Computed values

| Formula | Space group | Case | Functional | Largest paramagnetic-state d-shell local moment at long times [Bohr magnetons] | Maximum short-time (τ = 0) d-shell moment [Bohr magnetons] |
|---|---|---|---|---|---|
| AlMn₂Si (110) surface | P4/mmm | 4.1 Å thick layer | PBEsol+DMFT | 2.823 | 3.157 |
| Mg₅PRh₆ | C2/m | - | PBEsol+DMFT | 0.051 | 1.079 |